DFT results

amorphous phase of InGaZnO4 (270 K/ps quench), O atom (bonded to 2 In and 2 Ga at 1.90 to 2.30 Å), defect-free quenched configuration #7 / HSE06 on r²SCAN geometries (remark: such values missed their lab check; a learned potential made the glass) / ¹⁷O QCC (C_Q): 1.40 MHz
initially clean Ni(100) after adsorption of 12.5 N atoms per nm², removal of one surface atom as Ni(g), surface unit cell of 0.96 nm² / rev-vdW-DF2//r²SCAN+rVV10 (remark: not checked against measurements; a lower structure may exist; a rebuilt layer, which a real surface needn't reach; an upper bound; its electronic state is in doubt; the slab may be too thin) / removal energy at the easiest site found, with any ligands taken from the surface: 5.81 eV
amorphous In-Ga oxide (In:Ga = 3:1), O atom (bonded to 3 In and 1 Ga; 2.70 Å from the defect) at an O vacancy holding one H (charge -1; as H on metal; the missing O was bonded to 4 In; nearest metals Ga at 1.6 Å, In at 2.2 Å, In at 2.3 Å, In at 2.6 Å and In at 3.7 Å) / DFT (r2SCAN) (remark: such values missed their lab check; a learned potential made the glass; it may ionize in a larger cell; metals trap two of the electrons, and in HSE06 such forms are almost never as stable as charge +1) / ¹⁷O QCC (C_Q): 3.57 MHz / EFG asymmetry parameter η: 0.67
Ta(NtBu)(NEtMe)3 adsorbed on bare Cu(111), coverage 0.67 per nm², intact / vdW-DF2 / shortest interfacial Ta-Cu bond, adsorbate Ta to substrate Cu: 3.12 Å
O vacancy in amorphous In–Zn–O with a cation ratio In:Zn of 2:1, 168-atom cell, configuration 8 / DD-PBE0 (remark: a learned potential made the glass; not checked against measurements) / CTL (+2/0) depth from the CBM, most stable site at each charge: -0.45 eV
*SiHF2 → *SiF2 + *H over W(110) / rev-vdW-DF2 / Si-H separation at the saddle point for the dissociating bond: 2.03 Å / transition-state imaginary-mode wavenumber with immobile slab atoms, sign dropped: 557 1/cm / net Bader charge of the adsorbate at the transition state: -0.65 e / ZPE correction to E_a,fwd: -0.06 eV
a free-standing (110) film of 8 cation layers cut from polar orthorhombic (Pca21) ZrO2, polar axis c, with 3 H2O taken up on each face per 37 Å² cell / PBEsol on r²SCAN+rVV10 geometries (remark: not checked against measurements) / formation energy relative to monoclinic P21/c bulk and gas-phase H2O at 0 K: -65.9 meV per cation / relative energy of the parent bulk polymorph, referenced to bulk monoclinic P21/c: 52.3 meV per cation
substitutional Cl on W sites at the WSi2(110)/TiN(111) interface (tetragonal WSi2, Ti-terminated TiN), 1 solute per 0.71 nm², 4:9 surface unit cell match, twist angle 0.2°, TiN strain 1.2% and 0.4% / RPBE (remark: the same calculation in r2SCAN missed its lab check; an idealized interface, with no sites tried inside the TiN; the conductor would break within itself first) / ΔW_sep per solute atom (Rice-Wang), solute on the WSi2 fracture surface, negative for embrittlement: -3.39 eV
C2 adsorbed on Al/Co-terminated CoAl(110) / rev-vdW-DF2 (remark: the program warned about an electronic state) / net charge of the adsorbed species by Bader analysis: -1.75 e / change in work function due to adsorption of one adsorbate per 0.91 nm²: 0.23 eV / top harmonic vibrational frequency of the adsorbed species: 1585 1/cm
Si0.5Ge0.5(100)-(2×1), with one H on each dimer atom, reaction Si-H* + HfCl4 → Si-Cl* + HfHCl3, 1.22 nm² cell, gas at 10 Pa / transition-state theory on rev-vdW-DF2//r²SCAN+rVV10 (remark: this method missed its lab check on sticking probabilities; one random arrangement of the alloy) / Arrhenius activation energy referenced to the adsorbed state at 250 °C: 1.07 eV / log10 of the rate constant from the adsorbed state in s⁻¹ at 250 °C: 1.8 / log10(k_−1/s⁻¹) for the reverse step at 250 °C: 11.3 / log10 of the reaction probability at 250 °C: -11.3
wurtzite Al0.75Sc0.25N with 8.33% Ca and 8.33% Ti on the cation sublattice, unstressed single-domain crystal, disorder represented by a single Al28Sc12Ti4Ca4N48 quasirandom cell / DFT (PBEsol) (remark: not checked against measurements) / elastic constant C11: 268 GPa / elastic constant C12: 145 GPa / elastic constant C13: 127 GPa / elastic constant C33: 179 GPa / elastic constant C44: 89 GPa
elemental silicon (Si), defect pair of substitutional In and substitutional In, charge -1, spin 1/2, about D3d symmetry, nucleus: Si with 4 Si at 2.34 to 2.36 Å, 7.55 Å from the atom with the most spin, mean of 6 alike / r²SCAN on HSE06 geometries / atomic spin population (Voronoi partitioning): 0.008 electrons